Calculated properties

| Crystal | Symmetry | Case | Functional | Remark | Result | experimental value |
|---|---|---|---|---|---|---|
| MgZnTe2 | Pmn21 | - | LDA | doubtful: it includes the strain energy of another functional's geometry | formation enthalpy -0.59 eV/atom | - |
| B1 aluminum nitride | - | -1.5% biaxial strain in the (111) plane, other dimensions held | HSE06+BSE | - | 589 nm refractive index with excitonic contributions included 2.352 | unstrained AlN (P63mc): refractive index = 2.2 |